Within PBEsol at r2SCAN's lattice, a pair made of B replacing Si and P replacing Si (B_Si–P_Si) in β-SiC (3C polytype, charge 0, Cs symmetry, local vibrational mode: the 2nd highest of 4, mostly of atoms other than the defect's P and B, in a phonon gap) (remark: its lab check passed, but had no case like this) is found to have a harmonic vibrational frequency of 710 cm^-1.
A pair made of P replacing N and the N vacancy (P_N–V_N) in GaN (charge +1, C1 symmetry, local vibrational mode: the highest of 3, in a phonon gap) was studied in HSE06 at r2SCAN's lattice (remark: its lab check passed, but had no case like this), where its harmonic vibrational frequency equals 475 cm^-1.
The band of the W-F stretch of F bonded to W (one mode per cell) at the reacting site after the step O-WF5* + H2O → O-WF4(OH)* + HF (earlier: WF6 binds at O-H and loses F as HF) on amorphous InGaZnO4 surface carrying 6.9 × 10¹⁴ OH/cm² (slab model with a cell area of 1.2 nm²) was studied in r2SCAN+rVV10 (remark: such values missed their lab check in r2SCAN+rVV10; one small patch, and a learned potential made the glass; the product may have lower forms), where its harmonic frequency equals 602 cm^-1 and its vibrational wavenumber in the harmonic approximation with hydrogen exchanged for deuterium equals 599 cm^-1.
Within rev-vdW-DF2, the band of the O-H stretch of weakly hydrogen-bonded OH bonded to Si (the higher in wavenumber of 2 such; 3 modes per cell) at the reacting site before the step O-H* + MoOCl4 → O-MoOCl3* + HCl on α-cristobalite SiO2(101) with 4.9 single silanols per nm² (1.6 nm² cell) (remark: such values missed their lab check in r2SCAN+rVV10) is found to have a harmonic freq. (intensity-weighted avg.) of 3621 cm^-1.
Within RPBE at r2SCAN's lattice, a pair made of C replacing As and the As vacancy (C_As–V_As) in GaAs (charge 0, C1 symmetry, local vibrational mode: the 3rd highest of 3, mainly a stretch of Ga-C) is found to have a harmonic vibrational frequency (64-site supercell, single k-point) of 506 cm^-1.
Within PBEsol, the band of the bend of GeH bonded to three Si (2 modes per cell) at the reacting site before the step Br* + H* → HBr(g) (at neighbouring atoms of two dimers in one row (Ge-Br and Ge-H)) on otherwise H-terminated Si(001)-2×1 (slab model with a cell area of 2.4 nm²) is found to have a harmonic freq. (intensity-weighted avg.) of 535 cm^-1.
Within r2SCAN+rVV10, the band of the symmetric Rh-Si stretch of Si bonded to three Rh (one mode per cell) at the reacting site after the step SiH3* → SiH2* + H* (earlier: SiH4 dissociates at its bond to H) on bare Rh(111) (1.0 nm² cell) (remark: such values missed their lab check in r2SCAN+rVV10; two H had left the Si atom beforehand, which the equation doesn't show; the product may have lower forms) is found to have a harmonic frequency of 390 cm^-1 and a vibrational wavenumber in the harmonic approximation with hydrogen exchanged for deuterium of 390 cm^-1.
The band of the antisymmetric C-H stretch of CH3 bonded to Si (6 modes per cell) at the reacting site after the step N-H* + SiMe3(NMe2) → N-SiMe3* + HNMe2 on β-Si3N4(10-10) with 4.5 NH2/nm² and 4.5 NH/nm² (slab model with a cell area of 1.3 nm²) was studied in r2SCAN+rVV10 (remark: such values missed their lab check in r2SCAN+rVV10; the product may have lower forms), where its harmonic freq. (intensity-weighted avg.) equals 3095 cm^-1, its Morse-corrected vibrational frequency equals 2967 cm^-1 and its vibrational wavenumber in the harmonic approximation with hydrogen exchanged for deuterium equals 2289 cm^-1.
A pair made of Sc replacing Hf and Si replacing Hf (Sc_Hf–Si_Hf) in baddeleyite-type HfO2 (charge -2, C1 symmetry, local vibrational mode: the 2nd highest of 2, mainly a stretch of O-Si) was studied in HSE06 at r2SCAN's lattice (remark: its lab check passed, but had no case like this; may lie within the host's longitudinal optical band), where its harmonic vibrational frequency equals 849 cm^-1.
A gain peak (mostly the symmetric N-H stretch of NH2 bonded to Mo and N) in the infrared difference spectrum (after less before, reacting groups only, field normal to the surface, 20 cm-1 line width) of the step N2H4 → NHNH2* + H* (N2H4 dissociates at a bond to H) on Mo(110) covered by half a monolayer of O in 3-fold hollow sites with (2×1) periodicity (slab model with a cell area of 1.1 nm²) was studied in r2SCAN+rVV10 (remark: such values missed their lab check in r2SCAN+rVV10; the product may have lower forms), where its harmonic frequency equals 3341 cm^-1.
Within r2SCAN, Li on Zn's site in wurtzite ZnO (P63mc) (charge -1, C3v symmetry, local vibrational mode: the highest of 2, 2-fold degenerate, in a phonon gap) (remark: its lab check passed, but had no case like this) is found to have a harmonic vibrational frequency of 353 cm^-1 and an ω_harm (⁶Li substituted for ⁷Li at the defect Li) of 356 cm^-1.
Within r2SCAN+rVV10, the band of the symmetric Mo-O stretch of O bonded to Mo and Ti (one mode per cell) at the reacting site after the step MoO2Cl* → MoO2* + Cl* (earlier: MoO2Cl2 dissociates at its bond to Cl) on bare (101) facet of anatase-phase TiO2 (slab model with a cell area of 1.2 nm²) (remark: such values missed their lab check in r2SCAN+rVV10; the product may have lower forms) is found to have a harmonic frequency of 845 cm^-1.
A pair made of N at a substitutional site and Sn at a substitutional site (N_C–Sn_C) in diamond (C) (charge -1, Cs symmetry, local vibrational mode: the only one, an asymmetric C-N-C stretch) was studied in HSE06 at r2SCAN's lattice, where its harmonic vibrational frequency equals 1599 cm^-1.
A pair made of W replacing Hf and a H interstitial defect (W_Hf–H_i) in HfZrO4 (Pc) (polar orthorhombic phase, Hf and Zr in alternate (001) planes, charge 0, C1 symmetry, local vibrational mode: the 2nd highest of 3) was studied in PBEsol at r2SCAN's lattice, where its harmonic vibrational frequency equals 1204 cm^-1.
Within r2SCAN+rVV10, the band of the symmetric C-H stretch of CH3 bonded to N (2 modes per cell) at the reacting site after the step SiMe3(NMe2) → SiMe3* + NMe2* on clean Cu(111) (slab model with a cell area of 0.9 nm²) (remark: such values missed their lab check in r2SCAN+rVV10; the product may have lower forms) is found to have a harmonic freq. (intensity-weighted avg.) of 2893 cm^-1, a Morse-corrected vibrational frequency of 2741 cm^-1 and a vibrational wavenumber in the harmonic approximation with hydrogen exchanged for deuterium of 2081 cm^-1.
Within PBEsol, the band of the skeletal bend at C bonded to Ni, O and Ru (mixed with the skeletal bend at Ni bonded to three C and three Ru; skeletal bend at Ru bonded to C, Ni and 9 Ru; the higher in wavenumber of 2 such; 2 modes per cell) at the reacting site after the step Ni(CO)4 → Ni(CO)3* + CO* on clean Ru(0001) (slab model with a cell area of 1.0 nm²) (remark: such values missed their lab check in r2SCAN+rVV10; the product may have lower forms) is found to have a harmonic freq. (intensity-weighted avg.) of 412 cm^-1.